Computed values

the study of a defect (r2SCAN, against HSE06's band edges) run on Bi3Ga5O12 in Ia-3d, interstitial H finished: ΔE_f of the defect at midgap under optimal growth conditions for its formation = 0.85 eV
RPBE run on (0001) Pd7Ag6 surface in #166 (remark: on the first side of (0001), next to Ag and Pd) finished: activation barrier E_a for dissociating gaseous O2 on the surface, calculated with the RPBE functional = 0.52 eV, RPBE dissociative adsorption energy of O2 (adjacent fragments) = 0.41 eV, DFT-RPBE transition state energy for dissociative chemisorption of O2 = 0.523 eV
r2SCAN+rVV10 run on CdAlSbTe in Pmn21 finished: shear modulus G = 21 GPa, modulus of elasticity = 55 GPa
r2SCAN+rVV10 run on Cs3Mg2Cl7 in I4/mmm finished: E_form = -2.3 eV per atom